Calculations on the conversion of adsorbed 1,3-cyclohexadiene into cyclo[CH2CHCHCHCHCH]* and H* on Ru(0001) precovered with 11.8 F/nm² (1.02 nm² cell, chd: 1,3-cyclohexadiene) with rev-vdW-DF2 (remark: this method missed its lab check on clean surfaces' barriers; includes a transfer of charge that depends on the cell, and is probably overstated; the barrier may be too low, as DFT didn't follow the whole path) yield an activation barrier from the adsorbed reactant of 0.69 eV. With HISS, we obtain for F-doped amorphous Ga-Zn-O (one F_O, Ga:Zn = 5:1) (O site with bonds to Ga (1.81, 1.92 Å) and Zn (2.02 Å) before defect formation, εF at the CBM, μ = ½E(F2) and ½E(O2)) (remark: a learned potential made the glass; not checked against measurements; one site in one model) a formation energy (charge +1) of -0.11 eV. With HSE06 hybrid DFT, we obtain for substitutional tungsten on the hafnium site neighboring substitutional tin on the hafnium site (WHf–SnHf) in baddeleyite-type hafnia (charge +1, spin 1/2, about C1 symmetry, nucleus: Hf with 7 O at 2.03 to 2.24 Å, 3.29 Å from the atom with the most spin) a net spin on the atom (in its Voronoi cell) of 0.001 electrons. Calculations on a C atom (bonded to 3 H and N; C-N 1.47 Å; one of 9 alike) of intact adsorbed Ta(NMe2)5 on bare monoclinic ZrO2(-111) (coverage 0.75 per nm²) with HSE06 ΔSCF on r2SCAN+rVV10 geometries (remark: its lab check passed, but had no case like this; partly dissociated, with a bond stretched by over 18%) yield a core-level C 1s binding energy (from the vacuum level of the adsorbate-free surface, calibrated to one measured line) of 290.36 eV. Calculations on substitutional fluorine on the oxygen site neighboring substitutional aluminum on the hafnium site (FO–AlHf) in ordered Hf0.5Zr0.5O2 (space group #7) (polar orthorhombic phase, Hf and Zr in alternate (001) planes, charge -1, spin 1/2, on the O site with 2 Hf and 1 Zr at a mean 2.11 Å, about C1 symmetry, nucleus: Hf with 7 O at 2.06 to 2.33 Å, 3.26 Å from the atom with the most spin) with HSE06 hybrid DFT yield a net spin on the atom (in its Voronoi cell) of 0.075 electrons, a net p spin on the atom (in its PAW sphere) of 0.001 electrons and a net d spin on the atom (in its PAW sphere) of 0.063 electrons. With r2SCAN meta-GGA, we obtain for an O atom (bonded to 2 In and 1 Ga; 2.94 Å from the defect) at an O vacancy holding two H (charge 0; as two H on metals; the missing O was bonded to 2 In and 2 Ga; nearest metals Ga at 2.2 Å, In at 2.3 Å, In at 2.4 Å, Ga at 2.5 Å and In at 3.4 Å) in non-crystalline In–Ga–Zn oxide with [In]:[Ga]:[Zn] = 2:3:1 (remark: not checked against measurements; a learned potential made the glass; with the core hole its sign may differ) an initial-state O 1s binding-energy shift (relative to its element's mean in the defect-free film) of -0.25 eV and an initial-state O 1s binding-energy shift (relative to the same atom without the defect) of -0.22 eV. With optB88-vdW//rev-vdW-DF2, we obtain for the surface reaction CH3OH(ads) → CH2OH(ads) + H(ads) on Cp-covered Ir(111) (1.9 Cp nm⁻²) (surface cell area 1.61 nm²) (remark: the same calculation in rev-vdW-DF2 missed its lab check on clean surfaces' barriers; the layer has a lower arrangement that the search missed; any barrier to entering the layer is left out) an energy of the transition state relative to the gas-phase reactant of 0.23 eV. Calculations on a Ga atom (bonded to 5 O; 2.47 Å from the defect) at interstitial H (charge +1; as a hydroxyl; nearest metals Ga at 2.2 Å, Ga at 2.5 Å, In at 2.7 Å, In at 2.8 Å and Ga at 2.8 Å) in amorphous In-Ga oxide (In:Ga = 2:1) with r2SCAN meta-GGA (remark: such values missed their lab check; a learned potential made the glass) yield a quadrupole coupling C_Q of ⁷¹Ga of 20.4 MHz and a field-gradient asymmetry η of 0.48. Calculations on ordered Al-for-W substitution (1 per 16 W sites) in W (tungsten) (space group #229) (uncharged W15Al ordered cell, symmetry Pm-3m, pulled along [100] under uniaxial stress) with r2SCAN meta-GGA yield a distance between the W-W neighbours that the load stretches most (at 0% tensile strain) of 3.177 Å, a distance between the W-W neighbours that the load stretches most (at 1% tensile strain) of 3.211 Å, a distance between the W-W neighbours that the load stretches most (at 2.5% tensile strain) of 3.262 Å, a distance between the W-W neighbours that the load stretches most (at 5% tensile strain) of 3.346 Å, a distance between the W-W neighbours that the load stretches most (at 7.5% tensile strain) of 3.433 Å and a distance between the W-W neighbours that the load stretches most (at 10% tensile strain) of 3.519 Å. With r2SCAN on r2SCAN+rVV10 geometries, we obtain for a surface Si atom (bonded to H and 3 N; 0.2 Å below the adsorbate-free surface's top heavy atom; one of 2 alike) beside reacted GeH4 (split into GeH3 (on N and Si) and H (on Si)) on bare (0001) face of beta-Si3N4 (adsorbed at an areal density of 0.67/nm²) (remark: the surface is metastable, as it has a lower form; other products may be lower) a Bader charge of Si (ground state) of 2.96 e, a Bader charge of Si (with the core hole, counting its charge) of 2.67 e and a range of the initial-state Si 2p3/2 shifts over the like atoms (highest less lowest) of 0.12 eV. With r2SCAN molecular dynamics, we obtain for the recoil ejection of SiF(OH) from the surface of reconstructed OH-terminated amorphous SiO2 surface with 0.7 HF/nm² added (E_recoil = 15.68 eV applied to SiF(OH) as a whole along the outward surface normal, 2 Si-O surface bonds, Si 2.58 Å below the topmost atom, 1.45 nm² cell, 0 K, single trajectory, desorbing fragment = kicked atoms and any ligands dragged along, minus those lost) (remark: a learned potential made the glass) a force pulling the departing fragment back (at 7.88 fs) of 8.30 eV/Å, a force pulling the departing fragment back (at 17.37 fs) of 9.35 eV/Å, a force pulling the departing fragment back (at 29.22 fs) of 8.25 eV/Å, a force pulling the departing fragment back (at 46.73 fs) of 0.66 eV/Å, a force pulling the departing fragment back (at 75.65 fs) of -0.38 eV/Å and a force pulling the departing fragment back (at 110.39 fs) of 2.74 eV/Å. With DD-RSH-CAM, we obtain for substitutional magnesium on the aluminum site (MgAl) in ordered In0.25Al0.75As (space group #215) (alloy with ordered site occupancies) (remark: this method missed its lab check) a highest stable charge of 0.00 e and a lowest stable charge of -1 e. With LAK on r2SCAN geometries, we obtain for heavily doped GaSb (F-43m) with 3.12% substitution of Sb by P ([P] = 5.5×10²⁰ cm⁻³) (ordered neutral dopants, r2SCAN+rVV10 lattice parameters of the pristine host, spin-orbit coupling neglected) (remark: not checked against measurements) an energy of the conduction valley at L relative to the band edge (undoped host) of 0.126 eV, a change on doping in the energy of the conduction valley at L relative to the band edge of 0.041 eV, an energy of the conduction valley at 0.81 of the way from Γ to X relative to the band edge (undoped host) of 0.455 eV and a change on doping in the energy of the conduction valley at 0.81 of the way from Γ to X relative to the band edge of 0.072 eV. With r2SCAN+rVV10, we obtain for the band of the bend of SiH bonded to two Cl and Si (the higher in wavenumber of 2 such; one mode per cell) at the reacting site after the step SiHCl3(g) → SiHCl2* + Cl* (at the two atoms of one dimer (bare Si and bare Si)) on Si(001)-(2×1) slab with the remaining surface sites passivated by chlorine (cell area 2.4 nm²) (remark: not checked against measurements; the product may have lower forms) an infrared intensity (per cell, field normal to the surface) of 2.1 km/mol. With RPBE//rev-vdW-DF2, we obtain for *SiI2 → *SiI + *I on Mo5Si3(110) (Si-terminated) an activation barrier from the adsorbed reactant of 0.31 eV and an energy of the transition state relative to the gas-phase reactant of -1.52 eV. With RPBE on r2SCAN geometries, we obtain for rhodium diffusion via vacancies in NbC (niobium monocarbide) (space group #225) (replacing niobium, with a niobium-site vacancy as its partner) (remark: not checked against measurements; the ideal crystal is unstable in this method) a solute-vacancy binding energy (positive if they attract) of 0.23 eV. Calculations on atomic Cl coadsorbed with a pre-existing I adlayer (5.9 atoms nm⁻²) on Si-terminated Mo3Si(110) (surface cell area 1.35 nm²) with rev-vdW-DF2 (remark: this method missed its lab check on clean surfaces) yield an adsorption energy (negative if bound) of -2.48 eV and a change in adsorption energy from the clean surface (positive if weaker) of 0.86 eV. With DFT (PBEsol), we obtain for a cluster of 3 Mg atoms on a MoSe2 monolayer (lowest-energy structure found, unreacted with the surface) (remark: the same calculation in r2SCAN+rVV10 missed its lab check) a binding energy per atom against isolated adatoms (positive if bound) of 0.35 eV, an energy to detach one atom as an isolated adatom of 0.68 eV, an energy per atom relative to the bulk metal of 0.93 eV and a binding energy per atom against free atoms (positive if bound) of 0.78 eV. Calculations on Zn2SnO4 (P4122) with F on 3.12% of the O sites (1.5×10²¹ cm⁻³) (periodic array of neutral dopants, site beside 3 Zn and 1 Sn, at the undoped r2SCAN lattice, site symmetry 1, no spin-orbit coupling) with TASK on r2SCAN geometries (remark: the same calculation in HSE06 missed its lab check; another form is close in energy, and other methods may prefer it) yield a calculated change in the band gap (undoped host with as many electrons in jellium) of -0.055 eV, a rise of the absorption edge (undoped host with as many electrons in jellium) of 1.244 eV, an optical effective mass (undoped host with as many electrons in jellium) of 0.481 m_e and a unscreened plasma energy (undoped host with as many electrons in jellium) of 2.10 eV. With HISS, we obtain for P on C's site next to interstitial C in 4H-SiC (space group P63mc) (on the quasi-cubic site of C, net spin 0 μB at charge +3 and 1 μB at charge +2, in a metastable form at charge +3) (remark: it has rearranged away from the named sites; the pair isn't bound at some charges; such values missed their lab check) a relaxation energy (charge +3, from the geometry of charge +2) of 0.93 eV and a relaxation energy (charge +2, from the geometry of charge +3) of 0.87 eV. With HSE06 on r2SCAN geometries, we obtain for an O atom (bonded to 3 Ga; 2.88 Å from the defect) at interstitial H (charge -1; as a hydroxyl; nearest metals Ga at 2.3 Å, Ga at 2.4 Å, Ga at 2.6 Å, Ga at 3.0 Å and In at 3.3 Å) in amorphous In-Ga mixed oxide with a molar In-to-Ga ratio of 1:2 (remark: such values missed their lab check; a learned potential made the glass; metals trap two of the electrons, and in HSE06 such forms are almost never as stable as charge +1) a quadrupole coupling C_Q of ¹⁷O of 5.38 MHz. With r2SCAN meta-GGA, we obtain for one added atom of antimony in CoSi2 (cobalt disilicide) (space group #225) (occupying a Si site after displacing its Si atom) (remark: probably only metastable against splitting into two defects) a distance from the Sb defect atom to the nearest Si site of the perfect lattice of 0.06 Å. Calculations on Er on C's site in Si2CN4 (space group Aea2) with G₀W₀@r2SCAN + r2SCAN relaxation energies (remark: an unsure finite-size correction; the host's gap may be too narrow; a doubtful quasiparticle; not converged with the cell's size; not checked against measurements; 4f levels left out) yield a transition level above valence band (+3/+2) of 1.64 eV. Calculations on the reaction Si-C + H2S → Si-SH + H-C of one molecule with one Si-C bond in amorphous silicon oxycarbide with 9% C and no H (modelled as Si42C10O64) (at one 1.97 Å bond picked for a low product, with the attacked Si bonded to 3 O and 1 C, and the leaving C to 4 Si at angles of 100°, 110° and 111° to the bond, before the molecule comes) with r2SCAN+rVV10 (remark: the glass is a bond-switching model) yield a Bader charge of the attacked Si of 3.12 e and a Bader charge of the leaving C of -2.72 e. With harmonic transition-state theory on optB88-vdW//rev-vdW-DF2, we obtain for the formation of RhH(PF3)3* and PF3* from RhH(PF3)4* on rhodium (111) precovered with CO at an areal density of 5.7 × 10¹⁴ cm⁻² (surface cell area 1.57 nm²) (remark: the same calculation in rev-vdW-DF2 missed its lab check on clean surfaces' barriers; any barrier to entering the layer is left out; may be too fast, as any rise to the separated fragments isn't counted) a log10 of the reaction probability per collision from the gas (300 °C, if the layer doesn't block it) of 0.0. Calculations on Ta(CH3)Cl2 on N-terminated ε-TaN(10-11) with rev-vdW-DF2 yield a net Bader charge on the adsorbate of -0.22 e, a work function change on adsorption (one adsorbate per 1.12 nm²) of -0.10 eV and a highest harmonic wavenumber of the adsorbate of 2978 cm-1. Calculations on a boron-on-nitrogen antisite neighboring substitutional aluminum on the boron site (BN–AlB) in h-boron nitride (at the measured lattice, charge -1, spin 1/2, about Cs symmetry, nucleus: N with 3 B at 1.46 to 1.59 Å and 1 Al at 2.05 Å, 2.86 Å from the atom with the most spin) with HSE06 hybrid DFT yield a net p spin on the atom (in its PAW sphere) of 0.003 electrons. With optB88-vdW on rev-vdW-DF2 geometries, we obtain for an ordered monolayer of the sulfonic acid C18H38O3S (R-SO3H → RSO3* + H*, R = octadecyl, H* on a surface anion) on bare α-Al2O3(1-102) (4.11 molecules per nm², 1 per cell) (remark: not checked against measurements) a reaction energy per molecule (from the uncoated surface and the gas, negative if favourable) of -5.57 eV. Calculations on the reaction MeOH → OMe* + H* (dissociative adsorption) on unpassivated Ge(100) p(2×2) surface with buckled dimers (1.28 nm² surface cell) with transition-state theory on RPBE//r2SCAN+rVV10 (remark: r2SCAN+rVV10 missed its lab check on barriers) yield a log10 of the rate of crossing the barrier in s⁻¹ (from the gas at 1 Torr, per free site, 100 °C) of -7.8, a log10 of the rate of crossing the barrier in s⁻¹ (from the gas at 1 Torr, per free site, 200 °C) of -6.0, a log10 of the rate of crossing the barrier in s⁻¹ (from the gas at 1 Torr, per free site, 300 °C) of -4.8 and a log10 of the rate of crossing the barrier in s⁻¹ (from the gas at 1 Torr, per free site, 400 °C) of -3.9. With ωB97M-V/C-PCM//B3LYP-D4, we obtain for H3PO4 attack on a SiF3-OSiH3 cluster representing SiO2 with Si–O bond rupture in aqueous medium (1 M etchant, 2 more waters treated explicitly, associative channel) (remark: this method missed its lab check) a Gibbs energy barrier at 25 °C (largest rise from the reactants or any minimum reached first) of 61.3 kJ/mol and a log10 of the Eyring rate per bond in s⁻¹ (25 °C, 1 mol/L of etchant) of 2.1. With LAK on r2SCAN geometries, we obtain for an H atom (neighbours In at 1.76 Å (which has 4 O), Zn at 1.93 Å (3 O); nearest O at 2.67 and 2.92 Å) at an O vacancy holding one H (charge 0; as H on metal; the missing O was bonded to 1 In, 1 Ga and 1 Zn; nearest metals In at 2.1 Å, Zn at 2.1 Å, Ga at 3.0 Å, Ga at 3.5 Å and Zn at 3.7 Å) in amorphous InGaZnO4 with a low mass density of 4.75 g cm⁻³ (remark: not checked against measurements; a learned potential made the glass; this form is never the stable one in HSE06) an isotropic ¹H hyperfine coupling of 5.8 MHz, a principal ¹H hyperfine value (smallest in size) of 4.7 MHz, a principal ¹H hyperfine value (middle in size) of 4.7 MHz and a principal ¹H hyperfine value (largest in size) of 7.9 MHz. With r2SCAN+rVV10, we obtain for the band of the rock of CH3 bonded to O (2 modes per cell) at the reacting site before the step OMe* → H2C=O* + H* (earlier: OMe is adsorbed alone) on bare Mo(110) surface (cell area 1.1 nm²) (remark: such values missed their lab check in r2SCAN+rVV10) a harmonic wavenumber (intensity-weighted mean) of 1161 cm-1 and a harmonic wavenumber with D in place of H of 903 cm-1.